Simulation summary

HSE06//r2SCAN+rVV10 predicts that initially bare Si(111), with adatoms and rest atoms (2×2), after adsorbing 10.4 I per nm² (1.53 nm² cell) (remark: a rebuilt layer, which a real surface needn't reach; r2SCAN+rVV10 missed its lab check on level shifts) has a valence-band maximum (VBM) of the upper half-slab on the absolute vacuum scale of -5.31 eV and an E_CBM − E_vac for the slab's top half of -4.76 eV.

HSE06//r2SCAN+rVV10 predicts that AlN(10-10) with one OH on each top Al and one H on each top N, after adsorption of 8.6 HCl per nm² (0.93 nm^2 surface supercell) (remark: a rebuilt layer, which a real surface needn't reach; the starting surface has a lower form) has a valence-band maximum (VBM) of the upper half-slab on the absolute vacuum scale of -7.12 eV and an E_CBM − E_vac for the slab's top half of -2.43 eV.

r2SCAN+rVV10 gives hydroxylated α-Al2O3(1-102), with 4.1 terminal OH and 4.1 bridging OH per nm², after replacing 8.2 OH per nm² by Cl (1.22 nm^2 surface supercell) (remark: a rebuilt layer, which a real surface needn't reach; the starting surface has a lower form) a valence-band maximum (VBM) of the upper half-slab on the absolute vacuum scale of -8.11 eV and an E_CBM − E_vac for the slab's top half of -2.71 eV.